[LDA] tetragonal Y₃Ru₂In in P4/mmm, #123: D(E) averaged from about 0.2 eV below to about 0.2 eV above EF = 0.516 states/eV per atom
[HSE06] cubic MgIrAgIn in F4̄3m, #216: D(E) averaged from about 0.2 eV below to about 0.2 eV above EF = 0.338 states/eV per atom, ⟨vF⟩ = 9.526 10⁵ m/s, Hill-averaged shear modulus GH = 33.79 GPa, Hill Young's modulus EH = 92.92 GPa, single-crystal elastic constant C11 = 136.0 GPa, single-crystal elastic constant C12 = 117.7 GPa
[HSE06] cubic ZrIrLiAl in F4̄3m, #216: D(E) averaged from about 0.2 eV below to about 0.2 eV above EF = 0.821 states/eV per atom, ⟨vF⟩ = 2.884 10⁵ m/s, Hill-averaged shear modulus GH = 66.97 GPa, Hill Young's modulus EH = 174.7 GPa, single-crystal elastic constant C11 = 215.7 GPa, single-crystal elastic constant C12 = 115.2 GPa
[rSCAN] tetragonal TaRh₂Al₃ in P4mm, #99 (remark: doubtful: the average over energy may be far from the value at the Fermi level itself, and can even change the other way): D(E) averaged from about 0.2 eV below to about 0.2 eV above EF = 0.449 states/eV per atom
[r²SCAN] PdPt2Bi2 in R-3m, -2% biaxial strain in the (0001) plane: D(E) averaged from about 0.2 eV below to about 0.2 eV above EF = 0.414 states/eV per atom, energy relative to the unstrained structure = 8.747 meV atom⁻¹, mean biaxial stress (tension positive) = -3.103 GPa
[HSE06] orthorhombic VWN₂ in Pmm2, #25: D(E) averaged from about 0.2 eV below to about 0.2 eV above EF = 0.360 states/eV per atom, ⟨vF⟩ = 5.451 10⁵ m/s
[r²SCAN] tetragonal Ta₂MoPd in P4/mmm, #123: D(E) averaged from about 0.2 eV below to about 0.2 eV above EF = 0.790 states/eV per atom, ⟨vF⟩ = 4.373 10⁵ m/s, Drude plasma energy ħω_p averaged over directions = 5.336 eV, ħω_p,ab = 5.045 eV, intraband plasma energy for polarisation parallel to the c axis = 5.874 eV, ρ0λ averaged over transport directions = 8.843 10⁻¹⁶ Ω m²
[r2SCAN+SOC] hexagonal BaPtP in P6̄m2, #187: D(E) averaged from about 0.2 eV below to about 0.2 eV above EF = 0.607 states/eV per atom, ⟨vF⟩ = 4.530 10⁵ m/s
[BEEF-vdW] Ni3Sb in P63/mmc: D(E) averaged from about 0.2 eV below to about 0.2 eV above EF = 0.835 states/eV per atom
[PBEsol] PdAuAgSn2 in P3m1, on the lattice of PdAuCuSn2: D(E) averaged from about 0.2 eV below to about 0.2 eV above EF = 0.291 states/eV per atom, Drude plasma energy ħω_p averaged over directions = 5.927 eV, ħω_p,ab = 6.525 eV, intraband plasma energy for polarisation parallel to the c axis = 4.498 eV, ρ0λ averaged over transport directions = 13.71 10⁻¹⁶ Ω m², basal-plane ρλ = 11.69 10⁻¹⁶ Ω m²
[HISS] rhombohedral In₅N₃Sb₂ in R3̄m, #166, on the lattice of In5N3As2: D(E) averaged from about 0.2 eV below to about 0.2 eV above EF = 0.194 states/eV per atom
[r²SCAN] tetragonal ZnScSe₂ in P4/mmm, #123: D(E) averaged from about 0.2 eV below to about 0.2 eV above EF = 0.418 states/eV per atom, ⟨vF⟩ = 6.275 10⁵ m/s, Drude plasma energy ħω_p averaged over directions = 4.900 eV, ħω_p,ab = 5.330 eV, intraband plasma energy for polarisation parallel to the c axis = 3.898 eV, ρ0λ averaged over transport directions = 14.31 10⁻¹⁶ Ω m²
[vdW-DF-C09] cubic LaYAuPd in F4̄3m, #216, on the lattice of LaYIrPd: D(E) averaged from about 0.2 eV below to about 0.2 eV above EF = 0.806 states/eV per atom, ⟨vF⟩ = 4.489 10⁵ m/s
[SCAN] tetragonal Mg₃Cu₂In in P4/mmm, #123, -1.5% biaxial strain in the (001) plane: D(E) averaged from about 0.2 eV below to about 0.2 eV above EF = 0.277 states/eV per atom
[r²SCAN] orthorhombic TaPSe in Immm, #71: D(E) averaged from about 0.2 eV below to about 0.2 eV above EF = 0.319 states/eV per atom, Hill-averaged shear modulus GH = 82.38 GPa, Hill Young's modulus EH = 204.3 GPa, isotropic Poisson ratio (VRH) = 0.240, polycrystalline longitudinal elastic wave velocity vl = 5.119 km/s, speed of sound (shear waves, polycrystal) = 2.995 km/s
[LAK] tetragonal NbWRhAl in P4mm, #99: D(E) averaged from about 0.2 eV below to about 0.2 eV above EF = 0.728 states/eV per atom, ⟨vF⟩ = 3.222 10⁵ m/s